Simulation summary

formula  space group  functional  result
BaGaN  P4/nmm  r²SCAN+rVV10, for the best-conducting or the mean polarisation  photon energy for an interband contribution of 1 to the imaginary permittivity (light polarized along the best-conducting direction or polarization-averaged) 0.73 eV; energy ħω_pl of the lowest plasma resonance (highest-conductivity or mean polarisation) 0.61 eV
Ca2AcCu3O6  P4/mmm  r²SCAN+rVV10  total magnetic moment per atom 0.00 Bohr magnetons per atom
La₃In₄Ge  I4/mcm  PBEsol, Reuss's bound at 300 K  PBEsol Reuss bulk modulus K_R at room temperature 57.1 GPa
InAlP₂  Pmc2₁  the Wannier-Mott model (on r²SCAN's masses and permittivity)  a_exc (Wannier-Mott) 25.2 Å; exciton binding energy in the hydrogenic Wannier model 0.034 eV
ZrSb2Se5  C2/m  HSE06+D3  calculated E_gap 0.10 eV
RbGaBr₄  Pnma  r²SCAN+rVV10  calculated lowest direct bandgap 3.93 eV
HgTi₂Si₂N₅  R-3m  r²SCAN+rVV10  width of the hyperbolic energy window 1.25 eV; chroma C* 28; lightness L* 66; red–green coordinate a* 3; CIELAB yellow-blue coordinate b* 28; smallest eigenvalue of the plasma frequency tensor 0.18 eV
AgNbO₂F₂  Pc  optB86b-vdW  total magnetic moment per atom 0.00 Bohr magnetons per atom
AgBrCl  P-1  LDA  mass density 5.22 g/cm³; DOS at E_F 0.61 per eV per atom
NbBe2B2  I4/mmm  PBEsol, quasi-harmonic to first order  c-axis coefficient of thermal expansion α_c at room temperature calculated with PBEsol 6.0 ppm/°C
LaNbO₄  Cmc2₁  r2SCAN  total magnetic moment per atom 0.00 Bohr magnetons per atom
Ba₂PBr  R-3m  r²SCAN+rVV10  calculated E_gap 1.39 eV